First-principles data

formula	space group	case	method	result
Ge2 Si2 Ti1 Zr1	P2, No. 3	+1% biaxial strain in the (001) plane	DFT-PBE	volume 16.7 Å^3/atom
Br1 Cl1 Li2	Imma, No. 74	-	DFT-PBEsol	energy relative to the ordered P4/mmm structure -2.885 meV atom⁻¹
Pb3HfTi2O9	Cm	-	DFT-r2SCAN	frequency of the lowest Γ-point optical mode (negative values denote imaginary frequencies) 39.58 cm-1
Al2 Ga3 In3 N8	Cm, No. 8	-1.5% biaxial strain in the (100) plane	DFT-PBE	calculated minimum vertical band gap 0.737 eV